Formula  System  Functional  Remark  Result
OH-terminated amorphous SiO2 (4.1 OH nm⁻²)  reaction O-H* + Ru(EtCp)2 → O-Ru(EtCp)* + EtCpH (Ru(EtCp)2 = bis(ethylcyclopentadienyl)ruthenium) at a full inhibitor layer of trimethoxy(phenyl)silane (bound by SiPh(OMe)3 + H* → SiC8H11O2* + CH4O; 2.1 per nm²), less one molecule per cell,, 1.45 nm² supercell, gas pressure 10 Pa  transition-state theory on r2SCAN+rVV10  not checked against measurements; one patch of a glass that a learned potential made; the reference layer relaxed to a lower form; the slab has a lower form; with estimated vibrations  Arrhenius activation energy of the surface reaction starting from the adsorbed state at 250 °C 1.88 eV; log10 of the attempt frequency for reaction from the adsorbed state in s⁻¹ at 250 °C 12.9; log10 k_fwd (k_fwd in s⁻¹, adsorbed reactant) at 250 °C -5.3; log10(k_rev/s⁻¹) at 250 °C 6.5; Arrhenius-form activation energy for release of the gaseous product from the surface at 250 °C 1.70 eV; log₁₀ of the Arrhenius prefactor for desorption of the gaseous reaction product, in s⁻¹, at 250 °C 15.9
OH- and NH-terminated β-Si3N4(0001) (6.0 OH/nm², 6.0 NH/nm²)  reaction OH* + Hacac → acac* + H2O (Hacac = acetylacetone (enol)), 1.50 nm² supercell, gas pressure 10 Pa  transition-state theory on HSE06-D3(BJ)//r2SCAN+rVV10  r2SCAN+rVV10 missed its lab check on sticking probabilities; the slab has a lower form  Arrhenius activation energy of the surface reaction starting from the adsorbed state at 250 °C 2.11 eV; log10 k_fwd (k_fwd in s⁻¹, adsorbed reactant) at 250 °C -8.7; log10(k_rev/s⁻¹) at 250 °C -3.8; log10 of the reactive sticking coefficient at 250 °C -19.5